Relaxed structures from a DFT study of Hf on Ge's site at the 90° Shockley partial in Ge (Fd-3m)

They can include metastable forms and reference structures, such as a clean host or a free molecule. Learned potentials proposed many of the starting structures, and made any amorphous part.

The defect in the dipole's cell (Ge575Hf, charge -2), relaxed in r2SCAN:
576
Lattice="19.6782 -19.7375 0.0104 21.9969 19.7375 -0.0297 0 0 16.0607" pbc="T T T"
Ge 20.505 -16.859 0.015
Ge 22.785 -16.023 0.011
Ge 15.735 -13.569 0.01
Ge 22.692 -13.567 0.006
Ge 18.052 -12.74 0.011
Ge 24.969 -12.705 0.002
Ge 11.007 -10.315 0.011
Ge 18.021 -10.272 0.006
Ge 24.935 -10.267 -0.002
Ge 20.341 -9.452 0.003
Ge 20.371 -6.989 0.004
Ge 29.544 -6.284 0.006
Ge 8.611 -6.152 0.006
Ge 15.729 -6.16 -0.001
Ge 22.692 -6.166 -0.001
Ge 29.563 -3.878 0.024
Ge 36.299 -3.762 -0.01
Ge 15.833 -3.69 0
Ge 22.798 -3.706 0
Ge 3.827 -2.882 0.018
Ge 18.205 -2.878 -0.001
Ge 25.118 -2.875 -0.006
Ge 31.781 -2.907 0.019
Ge 18.52 -0.424 0.006
Ge 25.471 -0.43 0.001
Ge 38.237 -0.427 0.009
Ge 1.136 0.413 0.036
Ge 20.856 0.414 -0.008
Ge 35.884 0.366 0.043
Ge 28.226 2.722 -0.004
Ge 35.515 2.832 0.012
Ge 7.675 2.916 -0.007
Ge 21.161 2.867 0
Ge 14.36 3.019 0.013
Ge 23.514 3.689 0.002
Ge 37.822 3.699 -0.008
Ge 16.662 3.77 -0.001
Ge 30.669 6 0.005
Ge 16.721 6.208 -0.002
Ge 23.619 6.152 -0.003
Ge 33 6.914 -0.011
Ge 19.028 7.009 -0.007
Ge 25.966 6.954 0.004
Ge 25.986 9.426 -0.006
Ge 19.045 9.458 -0.007
Ge 28.321 10.241 0.003
Ge 14.448 10.28 0.005
Ge 21.35 10.281 -0.012
Ge 14.409 12.72 0.024
Ge 21.31 12.739 -0.015
Ge 28.29 12.723 -0.01
Ge 16.699 13.536 -0.014
Ge 23.617 13.56 -0.015
Ge 23.52 16.021 -0.015
Ge 18.878 16.848 -0.013
Ge 3.499 -0.417 0.082
Ge 7.95 0.447 0.07
Ge 30.676 3.47 0.052
Ge 13.92 0.642 0.272
Ge 11.603 0.65 1.305
Ge 11.044 3.003 1.839
Ge 12.195 -6.088 1.94
Ge 12.232 -3.581 1.873
Ge 8.718 7.07 1.934
Ge 17.048 -16.853 2.022
Ge 19.341 -16.017 2.023
Ge 19.235 -13.56 2.017
Ge 26.127 -13.527 1.995
Ge 14.521 -12.781 2.018
Ge 21.535 -12.737 2.012
Ge 14.51 -10.291 2.007
Ge 21.497 -10.281 2.009
Ge 28.377 -10.245 1.976
Ge 9.839 -9.45 2.02
Ge 16.845 -9.457 2.017
Ge 23.797 -9.451 2.008
Ge 30.695 -9.498 2
Ge 30.674 -7.084 2.007
Ge 16.876 -6.98 2.019
Ge 23.818 -7.004 2.007
Ge 9.842 -6.938 2.008
Ge 19.219 -6.167 2.014
Ge 26.122 -6.194 1.995
Ge 32.926 -6.188 2.037
Ge 26.193 -3.754 1.995
Ge 5.033 -3.695 2.031
Ge 19.325 -3.7 2.02
Ge 32.919 -3.725 2.045
Ge 28.483 -2.959 1.998
Ge 21.672 -2.875 2.009
Ge 35.204 -2.924 2.009
Ge 7.354 -2.83 2.041
Ge 14.676 -2.818 1.985
Ge 29.069 -0.571 1.998
Ge 34.636 -0.537 1.984
Ge 21.932 -0.418 2.015
Ge 17.488 0.423 2.036
Ge 24.287 0.4 1.976
Ge 39.374 0.42 1.99
Ge 31.884 2.535 2.047
Ge 24.668 2.848 2.002
Ge 4.266 2.885 2.013
Ge 17.722 2.881 2.01
Ge 27.077 3.615 1.998
Ge 34.207 3.572 2.004
Ge 20.045 3.704 2.007
Ge 6.511 3.768 1.978
Ge 13.274 3.899 1.993
Ge 27.139 6.098 2.001
Ge 34.188 6.072 1.996
Ge 20.149 6.162 2.001
Ge 13.3 6.305 2.002
Ge 29.509 6.876 2.019
Ge 15.607 7.048 2.004
Ge 22.472 6.989 2
Ge 29.515 9.391 2.002
Ge 15.603 9.48 2.007
Ge 22.501 9.452 1.997
Ge 17.9 10.289 1.998
Ge 24.825 10.271 1.997
Ge 17.857 12.733 1.995
Ge 24.794 12.74 1.996
Ge 20.147 13.56 1.993
Ge 27.116 13.572 1.996
Ge 20.045 16.011 1.988
Ge 22.326 16.846 1.989
Ge 22.019 19.31 1.998
Ge 15.175 -0.386 2.08
Ge 4.672 0.433 2.09
Ge 7.086 -0.358 2.196
Hf 31.871 -0.219 2.228
Ge 11.741 -0.358 3.608
Ge 11.129 -2.767 3.908
Ge 27.731 0.288 3.889
Ge 35.906 0.381 3.889
Ge 9.889 3.856 3.86
Ge 9.876 6.28 3.917
Ge 20.516 -16.851 4.031
Ge 22.794 -16.01 4.031
Ge 15.743 -13.572 4.021
Ge 22.694 -13.558 4.021
Ge 18.058 -12.742 4.023
Ge 24.982 -12.724 4.014
Ge 11.005 -10.317 4.024
Ge 18.026 -10.277 4.02
Ge 24.944 -10.279 4.011
Ge 20.345 -9.456 4.017
Ge 27.237 -9.453 3.992
Ge 13.333 -9.435 4.006
Ge 20.375 -6.995 4.017
Ge 27.239 -7.023 4.002
Ge 13.348 -6.929 3.983
Ge 29.551 -6.274 4.007
Ge 22.693 -6.167 4.014
Ge 8.681 -6.063 4.026
Ge 15.709 -6.132 4.025
Ge 29.573 -3.863 3.978
Ge 36.32 -3.754 4.017
Ge 15.784 -3.65 4.033
Ge 22.796 -3.71 4.014
Ge 8.668 -3.54 4.021
Ge 3.799 -2.891 4.028
Ge 18.177 -2.864 4.029
Ge 25.116 -2.891 4.003
Ge 3.475 -0.425 4.037
Ge 25.382 -0.438 3.975
Ge 38.263 -0.422 3.984
Ge 1.147 0.422 4.015
Ge 20.841 0.418 4.046
Ge 28.21 2.734 4.014
Ge 35.528 2.84 3.983
Ge 14.297 2.908 3.977
Ge 21.166 2.87 4.014
Ge 7.624 3.016 4.013
Ge 30.687 3.447 4.042
Ge 16.609 3.714 4.012
Ge 23.52 3.694 4.001
Ge 37.834 3.701 3.996
Ge 30.667 5.989 4.039
Ge 16.7 6.169 4.007
Ge 23.626 6.161 4.003
Ge 32.998 6.911 4.004
Ge 19.011 6.986 4.006
Ge 25.975 6.969 3.995
Ge 12.165 7.071 4.01
Ge 19.035 9.439 4
Ge 26.004 9.449 4
Ge 12.156 9.489 4.014
Ge 14.454 10.291 4.009
Ge 21.341 10.269 4.004
Ge 28.346 10.277 3.997
Ge 14.42 12.728 4.012
Ge 21.302 12.727 4
Ge 28.338 12.778 3.996
Ge 16.709 13.543 4.006
Ge 23.607 13.55 4
Ge 23.501 16.009 3.996
Ge 18.899 16.851 3.997
Ge 31.764 -2.816 4.067
Ge 18.479 -0.408 4.093
Ge 14.036 0.445 4.062
Ge 8.053 0.627 4.3
Ge 31.067 -0.398 4.764
Ge 10.361 0.64 5.343
Ge 28.84 -0.638 5.845
Ge 10.925 2.982 5.869
Ge 17.035 -16.858 6.041
Ge 19.333 -16.024 6.041
Ge 19.232 -13.564 6.035
Ge 26.127 -13.509 6.036
Ge 14.556 -12.741 6.026
Ge 21.534 -12.739 6.031
Ge 14.528 -10.264 6.012
Ge 21.495 -10.283 6.027
Ge 28.389 -10.251 5.993
Ge 9.836 -9.453 6.03
Ge 23.797 -9.456 6.018
Ge 30.689 -9.45 6.025
Ge 16.86 -9.446 6.024
Ge 16.889 -6.977 6.021
Ge 23.815 -7.009 6.021
Ge 30.68 -7.027 6.029
Ge 9.84 -6.946 6.03
Ge 19.229 -6.165 6.023
Ge 26.119 -6.202 6.012
Ge 32.959 -6.194 6.025
Ge 12.188 -6.095 6.007
Ge 26.186 -3.768 6.013
Ge 32.926 -3.754 6.022
Ge 5.014 -3.717 6.024
Ge 19.338 -3.703 6.024
Ge 12.217 -3.591 5.984
Ge 28.495 -3.032 5.992
Ge 21.683 -2.874 6.021
Ge 35.175 -2.896 6.005
Ge 7.314 -2.827 6.016
Ge 21.982 -0.421 6.027
Ge 34.947 -0.425 5.954
Ge 24.319 0.411 5.996
Ge 39.398 0.42 5.987
Ge 4.273 2.899 6.027
Ge 17.707 2.877 6.026
Ge 24.652 2.862 6.01
Ge 27.039 3.65 5.987
Ge 13.237 3.742 5.995
Ge 20.041 3.698 6.019
Ge 34.328 3.66 6.019
Ge 6.523 3.793 6.041
Ge 27.122 6.126 6.004
Ge 34.236 6.135 6.008
Ge 13.271 6.188 6
Ge 20.145 6.161 6.015
Ge 29.482 6.924 6.004
Ge 15.574 7.004 6.009
Ge 22.473 6.98 6.012
Ge 8.736 7.053 5.952
Ge 15.588 9.448 6.008
Ge 22.499 9.443 6.01
Ge 29.502 9.421 6.005
Ge 17.894 10.257 6.006
Ge 24.823 10.259 6.008
Ge 17.861 12.7 5.999
Ge 24.787 12.727 6.006
Ge 20.146 13.555 6.007
Ge 27.107 13.552 6.003
Ge 20.058 16.012 6.003
Ge 22.34 16.849 6.008
Ge 22.067 19.321 6.008
Ge 14.629 -2.816 6.067
Ge 6.804 -0.387 6.126
Ge 4.502 0.43 6.069
Ge 17.312 0.432 6.103
Ge 32.01 2.78 6.11
Ge 14.888 -0.347 6.205
Ge 32.657 0.369 6.405
Ge 10.226 -0.391 7.622
Ge 10.847 -2.804 7.915
Ge 27.854 0.347 7.901
Ge 9.891 3.843 7.909
Ge 20.515 -16.854 8.05
Ge 22.793 -16.016 8.045
Ge 15.739 -13.566 8.041
Ge 22.701 -13.557 8.038
Ge 18.056 -12.737 8.043
Ge 24.979 -12.69 8.035
Ge 11.007 -10.305 8.041
Ge 18.023 -10.269 8.038
Ge 24.951 -10.247 8.03
Ge 13.342 -9.457 8.021
Ge 20.344 -9.448 8.035
Ge 27.252 -9.427 8.002
Ge 13.375 -6.968 7.998
Ge 20.374 -6.985 8.036
Ge 27.271 -6.987 8.018
Ge 15.729 -6.159 8.031
Ge 22.697 -6.161 8.03
Ge 29.58 -6.187 8.037
Ge 8.609 -6.149 8.035
Ge 36.319 -3.786 7.991
Ge 8.524 -3.672 8.026
Ge 15.833 -3.688 8.032
Ge 22.805 -3.699 8.033
Ge 29.616 -3.742 8.042
Ge 18.205 -2.876 8.033
Ge 25.136 -2.877 8.021
Ge 18.53 -0.422 8.04
Ge 25.463 -0.425 7.975
Ge 38.342 -0.43 8.005
Ge 20.872 0.415 8.027
Ge 36.03 0.371 7.974
Ge 28.201 2.806 7.986
Ge 35.531 2.815 8.034
Ge 7.674 2.916 8.024
Ge 21.165 2.869 8.028
Ge 14.361 3.017 8.043
Ge 30.622 3.588 8.023
Ge 23.519 3.689 8.026
Ge 37.831 3.704 8.029
Ge 16.661 3.774 8.028
Ge 30.646 6.083 8.014
Ge 16.719 6.214 8.023
Ge 23.619 6.152 8.023
Ge 9.867 6.265 7.96
Ge 32.999 6.926 8.011
Ge 12.167 7.041 8
Ge 19.029 7.011 8.023
Ge 25.965 6.953 8.02
Ge 25.986 9.426 8.018
Ge 12.159 9.463 8.002
Ge 19.044 9.459 8.021
Ge 28.32 10.242 8.02
Ge 14.455 10.273 8.013
Ge 21.352 10.279 8.018
Ge 14.423 12.708 8.018
Ge 21.311 12.736 8.016
Ge 28.289 12.724 8.015
Ge 16.716 13.517 7.998
Ge 23.618 13.558 8.017
Ge 23.521 16.018 8.018
Ge 18.894 16.838 8.006
Ge 31.93 -2.972 8.112
Ge 3.828 -2.885 8.051
Ge 3.51 -0.417 8.12
Ge 1.155 0.418 8.079
Ge 7.946 0.446 8.103
Ge 13.918 0.64 8.304
Ge 32.519 -0.639 8.634
Ge 11.602 0.65 9.335
Ge 34.774 -0.631 9.808
Ge 12.231 -3.578 9.903
Ge 11.044 3.003 9.869
Ge 19.239 -13.557 10.047
Ge 26.127 -13.528 10.027
Ge 14.504 -12.799 10.045
Ge 21.54 -12.73 10.043
Ge 14.501 -10.301 10.037
Ge 21.506 -10.272 10.039
Ge 28.377 -10.247 10.006
Ge 16.839 -9.464 10.047
Ge 30.69 -9.494 10.021
Ge 9.838 -9.443 10.049
Ge 23.808 -9.434 10.038
Ge 30.68 -7.077 10.026
Ge 16.874 -6.983 10.05
Ge 23.836 -6.982 10.037
Ge 9.842 -6.933 10.038
Ge 19.219 -6.167 10.046
Ge 26.145 -6.16 10.027
Ge 12.195 -6.084 9.97
Ge 26.24 -3.705 10.032
Ge 35.224 -3.023 10.023
Ge 21.68 -2.872 10.042
Ge 14.675 -2.816 10.016
Ge 21.976 -0.417 10.041
Ge 28.761 -0.43 10.01
Ge 24.356 0.399 10.018
Ge 39.38 0.418 10.031
Ge 4.268 2.884 10.047
Ge 17.725 2.888 10.04
Ge 24.669 2.854 10.031
Ge 34.172 3.522 10.022
Ge 27.067 3.628 10.034
Ge 20.052 3.705 10.039
Ge 6.511 3.767 10.01
Ge 13.275 3.898 10.022
Ge 34.16 6.045 10.018
Ge 27.134 6.112 10.026
Ge 20.15 6.165 10.032
Ge 13.302 6.303 10.03
Ge 29.493 6.919 10.045
Ge 22.476 6.986 10.032
Ge 8.717 7.068 9.963
Ge 15.607 7.051 10.03
Ge 22.501 9.449 10.03
Ge 29.506 9.419 10.031
Ge 15.603 9.483 10.03
Ge 17.901 10.287 10.028
Ge 24.827 10.264 10.028
Ge 17.856 12.73 10.025
Ge 24.793 12.735 10.028
Ge 20.146 13.557 10.024
Ge 27.116 13.565 10.029
Ge 20.042 16.007 10.019
Ge 22.325 16.844 10.021
Ge 22.024 19.309 10.037
Ge 17.053 -16.855 10.054
Ge 19.344 -16.015 10.056
Ge 32.976 -6.304 10.076
Ge 32.973 -3.898 10.097
Ge 5.031 -3.699 10.064
Ge 19.33 -3.699 10.051
Ge 28.554 -2.9 10.057
Ge 7.352 -2.832 10.073
Ge 15.178 -0.384 10.111
Ge 4.669 0.431 10.131
Ge 17.493 0.428 10.066
Ge 31.7 2.777 10.09
Ge 7.083 -0.359 10.232
Ge 31.073 0.38 10.223
Ge 11.741 -0.357 11.637
Ge 11.128 -2.766 11.938
Ge 35.784 0.346 11.904
Ge 9.889 3.853 11.89
Ge 9.875 6.275 11.946
Ge 15.728 -13.588 12.048
Ge 24.979 -12.727 12.044
Ge 18.023 -10.284 12.049
Ge 24.941 -10.282 12.041
Ge 20.344 -9.457 12.046
Ge 27.232 -9.458 12.021
Ge 13.333 -9.432 12.035
Ge 20.379 -6.994 12.046
Ge 27.235 -7.028 12.033
Ge 13.349 -6.926 12.013
Ge 29.543 -6.288 12.026
Ge 22.699 -6.16 12.043
Ge 29.587 -3.879 12.04
Ge 22.813 -3.701 12.044
Ge 25.136 -2.868 12.041
Ge 38.189 -0.433 11.982
Ge 35.486 2.82 12.011
Ge 14.298 2.91 12.007
Ge 21.175 2.87 12.046
Ge 7.625 3.012 12.043
Ge 16.609 3.72 12.042
Ge 23.531 3.687 12.044
Ge 37.808 3.68 12.017
Ge 16.698 6.177 12.039
Ge 23.63 6.156 12.038
Ge 33 6.918 12.036
Ge 19.011 6.989 12.038
Ge 25.981 6.959 12.039
Ge 12.164 7.067 12.035
Ge 19.031 9.443 12.036
Ge 26.005 9.442 12.034
Ge 12.154 9.483 12.035
Ge 21.339 10.269 12.037
Ge 28.345 10.275 12.041
Ge 21.297 12.728 12.036
Ge 28.338 12.775 12.033
Ge 16.71 13.528 12.046
Ge 23.603 13.548 12.033
Ge 23.495 16.007 12.03
Ge 18.892 16.849 12.028
Ge 20.513 -16.854 12.064
Ge 22.791 -16.012 12.062
Ge 22.692 -13.56 12.051
Ge 18.048 -12.752 12.051
Ge 11.007 -10.311 12.052
Ge 8.68 -6.064 12.058
Ge 15.71 -6.131 12.054
Ge 36.32 -3.769 12.067
Ge 15.786 -3.648 12.062
Ge 8.668 -3.541 12.052
Ge 31.833 -2.996 12.076
Ge 3.795 -2.894 12.061
Ge 18.179 -2.861 12.057
Ge 3.462 -0.429 12.077
Ge 18.495 -0.406 12.118
Ge 25.429 -0.416 12.058
Ge 27.798 0.324 12.136
Ge 1.128 0.417 12.064
Ge 14.036 0.447 12.09
Ge 20.867 0.415 12.073
Ge 28.179 2.784 12.078
Ge 30.603 3.585 12.133
Ge 30.645 6.077 12.083
Ge 14.462 10.256 12.054
Ge 14.435 12.678 12.077
Ge 8.055 0.624 12.332
Ge 31.27 -0.637 12.409
Ge 10.363 0.64 13.374
Ge 10.926 2.982 13.899
Ge 14.528 -10.266 14.04
Ge 28.383 -10.262 14.021
Ge 23.798 -9.452 14.048
Ge 30.685 -9.469 14.047
Ge 16.89 -6.978 14.049
Ge 26.126 -6.179 14.041
Ge 12.189 -6.095 14.037
Ge 19.34 -3.703 14.05
Ge 26.21 -3.734 14.049
Ge 12.219 -3.591 14.013
Ge 21.686 -2.874 14.049
Ge 7.315 -2.829 14.048
Ge 29.179 -0.658 14.029
Ge 34.911 -0.463 14.031
Ge 39.3 0.403 14.026
Ge 13.237 3.745 14.024
Ge 20.043 3.697 14.049
Ge 34.312 3.664 14.05
Ge 34.235 6.136 14.041
Ge 13.27 6.19 14.03
Ge 20.146 6.16 14.046
Ge 8.733 7.045 13.98
Ge 22.474 6.978 14.045
Ge 22.499 9.442 14.042
Ge 17.89 10.26 14.046
Ge 24.824 10.255 14.042
Ge 17.853 12.706 14.048
Ge 24.787 12.724 14.037
Ge 20.138 13.561 14.043
Ge 27.107 13.551 14.038
Ge 20.046 16.02 14.043
Ge 22.33 16.85 14.042
Ge 22.005 19.316 14.042
Ge 17.014 -16.865 14.065
Ge 19.318 -16.033 14.067
Ge 19.224 -13.57 14.063
Ge 26.124 -13.514 14.065
Ge 14.554 -12.744 14.055
Ge 21.528 -12.742 14.06
Ge 21.494 -10.283 14.056
Ge 9.838 -9.456 14.064
Ge 16.859 -9.447 14.053
Ge 30.671 -7.053 14.05
Ge 23.822 -7 14.05
Ge 9.842 -6.948 14.061
Ge 19.23 -6.166 14.051
Ge 32.957 -6.234 14.082
Ge 32.907 -3.807 14.099
Ge 5.013 -3.719 14.056
Ge 28.534 -3.019 14.054
Ge 35.146 -2.926 14.054
Ge 14.63 -2.815 14.096
Ge 21.992 -0.421 14.067
Ge 4.503 0.428 14.099
Ge 17.315 0.433 14.125
Ge 24.332 0.402 14.069
Ge 32.638 0.392 14.079
Ge 31.993 2.79 14.08
Ge 4.272 2.895 14.057
Ge 17.707 2.879 14.054
Ge 24.659 2.855 14.062
Ge 27.047 3.643 14.083
Ge 6.521 3.789 14.07
Ge 27.125 6.119 14.06
Ge 29.482 6.922 14.084
Ge 15.575 7 14.05
Ge 15.588 9.442 14.062
Ge 29.504 9.419 14.057
Ge 6.805 -0.389 14.157
Ge 14.891 -0.345 14.231
Ge 10.229 -0.391 15.651
Ge 31.187 -0.509 15.785
Ge 10.849 -2.806 15.945
Ge 9.891 3.843 15.939
Ge 27.232 -9.457 16.029
Ge 13.375 -6.971 16.028
Ge 27.235 -7.028 16.045
Ge 27.885 0.246 16.02
Ge 9.867 6.266 15.991
Ge 12.166 7.042 16.031
Ge 12.156 9.463 16.035
Ge 13.342 -9.461 16.051
Ge 8.526 -3.674 16.056
